First-principles data

Calculations on hexagonal CrSi2(10-10) on an orthorhombic In4Te3(010) substrate with r2SCAN+rVV10 yield a d_min (film–substrate) of 2.58 Å.
With r2SCAN+rVV10, we obtain for P63/mmc V2AlC(10-10) on P3m1 CuScS2(11-20) a d_min (film–substrate) of 2.30 Å and an interface dipole (ID) of 0.22 eV.
With r2SCAN+rVV10, we obtain for fluorite-type PrH2(111) on a cubic RuSi(100) substrate a d_min (film–substrate) of 1.70 Å and an interface dipole (ID) of -1.82 eV.
With r2SCAN+rVV10, we obtain for fcc Pt(111) on a tetragonal AgTaF6(102) substrate a d_min (film–substrate) of 2.35 Å and an interface dipole (ID) of -1.44 eV.
Calculations on P4/mmm MnGa(001) on P-4m2 CdZnTe2(001) [zincblende (100)] with r2SCAN+rVV10 yield a d_min (film–substrate) of 2.57 Å.
With r2SCAN+rVV10, we obtain for tetragonal Pd4Se(100) on a cubic ZnS(110) substrate a d_min (film–substrate) of 2.34 Å and an interface dipole (ID) of -0.22 eV.
Calculations on Im-3m Ta(110) on C2/m As2Te3(201) with r2SCAN+rVV10 yield a d_min (film–substrate) of 2.52 Å and an interface dipole (ID) of 0.48 eV.
With r2SCAN+rVV10, we obtain for R-3m PdCoO2(0001) on R-3c Al2O3(0001) a d_min (film–substrate) of 2.29 Å and an interface dipole (ID) of 1.58 eV.